crystal, space group, method, bulk elastic modulus [GPa]
Ru2MoNb3, #123, PET-OMat-S (machine-learned potential), 219
Mo2W2NbC5, #156, MACE-MPA-0 (machine-learned potential), 404
YRbO2, #194, DFT-PBEsol, 87
Pb7CdTe8, Pmmm, PET-OMAD-S (machine-learned potential), 42
Rb6Cs2Te3Se, #42, DFT-PBEsol, 13
NiAuS2, #166, DFT (r2SCAN), 102
Hg2CdMgSe4, #121, DFT (LDA), 57
Hg5SSeTe3, #160, DFT-PBEsol, 45